Calculated properties

Task: estimate the LDA (VWN) result for AuAlS2 [Ibam] (remark: doubtful: it includes the strain energy of another functional's geometry).
Answer: structural energy difference relative to the R-3m form 69.63 meV per atom

Q: What does vdW-DF3-opt1 give for GaO [Imm2] (+1% uniaxial strain along [010])?
A: The calculated band gap is 1.48 eV.

Q: What does r2SCAN give for PdSn [P63/mmc]?
A: The minimum optical phonon frequency ω_min at the Γ point (imaginary modes negative) is 104.4 1/cm.

Task: estimate the HSE06 result for TaCr2Mn [F-43m] (+2.4% biaxial strain in the (111) plane, other dimensions held).
Answer: calculated band gap 0.00 eV

Task: estimate the r2SCAN result for ZnWN2 [P63/mmc] (-2.25% biaxial strain in the (10-10) plane).
Answer: calculated band gap 0.65 eV

Q: What does HSE06 give for SnCoGe [F-43m]?
A: The density of states N(E) averaged over approximately EF ± 0.2 eV is 0.380 states/eV per atom.

Task: estimate the PET-OMat-S (machine-learned potential) result for InAl3PSb3 [Pmm2].
Answer: E_form -0.19 eV/atom

Task: estimate the PBEsol result for SrSiAs2 [I-42d].
Answer: calculated band gap 0.62 eV